{"formula": "monoclinic HfO2", "case": "S_O-Ba_Hf pair, charge +1, spin 1/2, on the O site with 3 Hf at a mean 2.08 Å, about C1 symmetry, nucleus: S with 2 O at 1.66 to 2.02 Å, 3 Hf at 2.48 to 3.21 Å and 1 Ba at 2.84 Å, part of the defect and with the most spin", "xc": "PBEsol on HSE06 geometries", "remark": "this charge is never the stable one; the sign means little, as η is near 1", "quadrupole coupling constant (QCC) eQV_zz/h for sulfur-33 [MHz]": -44.8}